Computed values

PBE+D3(BJ) predicts that hexagonal MoVS4 (space group P-6m2) has a density of states within about 0.4 eV of the Fermi energy of 0.297 states/eV per atom, a spin polarization P close to the Fermi level of -18.55 % and a maximum local spin moment of 0.677 Bohr magnetons.
PBEsol predicts that orthorhombic CdHg3Se2Te2 (space group Cmm2) (remark: doubtful: it includes the strain energy of another functional's geometry) has a formation energy of -0.24 eV per atom.
PBEsol predicts that a (0 0 1) slab of monoclinic Ni3Se4 (10.5 Å film) has an electron work function of 5.18 eV.
rev-vdW-DF2 gives Ti2SeS (space group Imm2) a density of states within about 0.2 eV of the Fermi energy of 0.194 states/eV per atom.